Computed values

Crystal & Space group & Case & Theory & Remark & Result \\
\hline
Ni(CH$_3$)Cl adspecies on the Al termination of NiAl(100) & - & - & rev-vdW-DF2 & this method missed its lab check & energy of formation from Ni(s), CH$_4$(g), HCl(g) and H$_2$(g) -2.33 eV \\
O vacancy in the near-interface region of crystalline monoclinic HfO$_2$(001) on amorphous SiO$_2$ & - & at a depth of 0.8 Å in monoclinic HfO$_2$ from interface 2 & TASK & one site in one model; the defect moves or rebonds away from this site; the same calculation in HSE06 missed its lab check & +2/0 transition energy with respect to the valence-band top of monoclinic HfO$_2$ 4.10 eV \\
outward diffusion of N at the Si-terminated C49-TiSi$_2$(021) surface & - & axes a < c < b, the most weakly bound atom of an adsorbed layer of 9.8 N atoms/nm² (8 per cell), with the others left on the surface, from its most stable site up to 2.37 Å deep to that on the surface & rev-vdW-DF2 + harmonic transition-state theory & not checked against measurements; the real surface would probably be partly covered by its own adatoms; the layer reconstructs the surface, and other reconstructions may be lower; a whole plane shifted sideways, so it may depend on the slab's size; a lower route may have been missed; the highest saddle may be that of a move along the surface; rough, as the saddle is mainly a motion of other atoms & base-10 logarithm of the rate constant in s⁻¹ at 200 °C 7.2; base-10 logarithm of the rate constant in s⁻¹ at 300 °C 8.2; base-10 logarithm of the rate constant in s⁻¹ at 400 °C 9.0 \\
adsorbate-free Co (0001) facet & - & intact adsorbed H2O2, areal coverage of 1.19 per square nanometer & r²SCAN on r²SCAN+rVV10 geometries & at best metastable, as a reacted form is lower & adsorbate-modified work function 4.97 eV \\
AlN & - & vacancy on the N sublattice complexed with Y replacing Al, charge +2, spin 1/2, about Cs symmetry, nucleus: N with 4 Al at 1.85 to 1.94 Å, 1.85 Å from the atom with the most spin, mean of 2 alike & r²SCAN on HSE06 geometries & in a test radical the isotropic part was over 25% off the all-electron value & isotropic ¹⁴N hfcc 6.10 MHz; nitrogen-14 anisotropic hyperfine parameter (A∥ − a)/2 0.98 MHz \\
orthorhombic Hf$_{0.5}$Zr$_{0.5}$O$_2$ sandwiched between two TiN(111) electrodes & - & Ti atom (bonded to 1 H at 1.79 Å, 3 N at 2.06 to 2.12 Å and 1 O at 2.54 Å; bonded to the added H; in the electrode's outer plane that the polarization points away from) at interstitial H (1.8 Å into the orthorhombic Hf0.5Zr0.5O2 from the electrode's outer plane that the polarization points away from) in a stack & LAK ΔSCF on r²SCAN geometries & atoms' shifts narrowly missed their lab check; one small model of the interface; the stack's own moments are left out & Ti 2p core-level shift relative to the same atom in the defect-free structure 0.18 eV \\
CH$_3$OH* dissociation to CH$_3$* + OH* on Ru(0001) with 0.6 p-cymene/nm² preadsorbed & - & 1.59 nm² cell, cymene: p-cymene & RPBE//rev-vdW-DF2 & the clean surface's cell may differ in width & ΔE$_{TS}$ relative to the clean surface (gas-phase reference for both) 0.19 eV \\
GaAs & - & Fe at an interstitial site, charge +1, spin 3/2, about C3v symmetry, nucleus: As with 4 Ga at 2.47 to 2.53 Å and 1 Fe at 2.78 Å, 2.78 Å from the atom with the most spin, mean of 3 alike & PBEsol on HSE06 geometries & - & C$_Q$(⁷⁵As) 25.4 MHz; spin density integrated over the atom's Voronoi cell 0.032 electrons \\
reaction Ir(EtCp)(cod)* → Ir(cyclo[C(CHCH3)CHCHCHCH])(cod)* + H* on Ir(211) precovered with 7.7 O per nm² & - & 1.82 nm² cell, cod: 1,5-cyclooctadiene & harmonic transition-state theory on rev-vdW-DF2 & this method missed its lab check on clean surfaces' barriers; any barrier to entering the layer is left out; may be too fast, as any rise to the separated fragments isn't counted & log10(reaction probability per collision from the gas) at 300 °C, site blocking by the layer ignored 0.0 \\
AlCl3(ads) → AlCl2(ads) + Cl(ads) on Al3Ta(110) (Al termination, F precoverage 15.1 nm⁻²) & - & cell cross-section 1.4 nm^2 & harmonic transition-state theory on r²SCAN+rVV10//rev-vdW-DF2 & the same calculation in rev-vdW-DF2 missed its lab check on clean surfaces' barriers; the surface itself rearranges; counts from the reactant's rearranged layer; the search may have missed a lower arrangement of the layer; may include a further rebuilding of the surface; any barrier to entering the layer is left out; may be too fast, as any rise to the separated fragments isn't counted & log10(reaction probability per collision from the gas) at 300 °C, site blocking by the layer ignored 0.0 \\
baddeleyite (ZrO$_2$) & - & Si replacing Zr complexed with Nb replacing Zr, most favourable atomic arrangement for each defect charge & HSE06 & not checked against measurements & relaxation volume for q = -1, E$_F$ at the VBM 1.0 Å3; relaxation volume at charge -1, Fermi level at the bottom of the conduction band 1.5 Å3 \\
Ta substituting for Hf next to a S vacancy in free-standing monolayer 1T-HfS$_2$ & - & - & rev-vdW-DF2 & depends on the cell's size; a carrier spreads over the cell; not checked against measurements & binding energy E$_b$ for neutral defects (energy cost of separating the pair) 0.15 eV \\
Al$_3$Sc & Pm$\bar{3}$m & Ar randomly substituted for Sc, defect-to-lattice-site ratio 2.9:100, corresponding to 12% of the scandium positions & PBEsol & - & typical Ar–Ar NN distance 5.14 angstrom; typical nearest-neighbor distance from Ar to Sc 4.09 angstrom; typical nearest-neighbor distance from Ar to Al 2.88 angstrom; typical Sc–Sc NN distance 4.05 angstrom; typical nearest-neighbor distance from Sc to Al 2.87 angstrom; typical Al–Al NN distance 2.88 angstrom \\
the gas-phase protolysis HfCl2I2 + HI → HfClI3 + HCl & - & - & ωB97M-V//ωB97X-D3(BJ) & this method missed its lab check on transition metals' reaction enthalpies & ΔH of reaction at 298 K 18.7 kJ/mol; Δ$_r$G(100 °C, 1 bar) 22.5 kJ/mol; Δ$_r$G(200 °C, 1 bar) 23.8 kJ/mol; Δ$_r$G(300 °C, 1 bar) 25.1 kJ/mol; Δ$_r$G(400 °C, 1 bar) 26.4 kJ/mol \\
Ni2Al3 & P-3m1 & Y on Al's site, the lowest of the inequivalent sites, rich limits set by the pure elements or spontaneous vacancies, ignoring other compounds & RPBE on r²SCAN geometries & not checked against measurements & solution energy of Y under Ni-rich conditions, relative to bulk Y 0.59 eV; solution energy of Y under Al-rich conditions, relative to bulk Y 1.58 eV \\
CuPd & Pm$\bar{3}$m & [100] tensile deformation with full transverse and shear relaxation & r²SCAN & - & tensile modulus at low strain 58 GPa \\